ordered Sn0.3Si0.7 (R3m) ((0001) in-plane biaxial strain of -2.4%) was studied in r2SCAN meta-GGA, where its unit-cell parameter a equals 3.991 Å, its c lattice constant equals 50.81 Å, its mass density equals 3.929 g/cm3, its mean NN distance equals 2.426 Å, its shortest center-to-vertex distance in the Sn coordination polyhedron equals 2.512 Å and its longest Sn bond length in the first coordination shell equals 2.604 Å.
Within PBE+D3(BJ), Sn2SSe2Te (P3m1) (at p = 6 GPa) is found to have a unit-cell parameter a of 3.680 Å, a c lattice constant of 11.72 Å, a mass density of 6.702 g/cm3, a mean NN distance of 2.739 Å, a shortest center-to-vertex distance in the S coordination polyhedron of 2.603 Å and a longest S bond length in the first coordination shell of 2.603 Å.
Within r2SCAN meta-GGA, SrZrN2 (P4/nmm) (at p = 20 GPa) is found to have a unit-cell parameter a of 3.896 Å, a c lattice constant of 7.857 Å, a mass density of 5.759 g/cm3, a mean NN distance of 2.094 Å and a mean distance d_avg of the 5 nearest atoms from the Zr site of 2.071 Å.
tetragonal rutile SnO2 (uniaxial strain ε = -2% along [001]) was studied in GGA-PBEsol, where its unit-cell parameter a equals 4.809 Å, its c lattice constant equals 3.152 Å, its mass density equals 6.866 g/cm3, its mean NN distance equals 2.058 Å, its shortest center-to-vertex distance in the O coordination polyhedron equals 2.058 Å and its longest O bond length in the first coordination shell equals 2.078 Å. In the lab, unstrained SnO2 (P42/mnm) shows a density of 7 g/cm³ (288 to 298 K). In the lab, unstrained SnO2 (rutile, P42/mnm) shows a = 4.737, c = 3.186 Å (low temperature).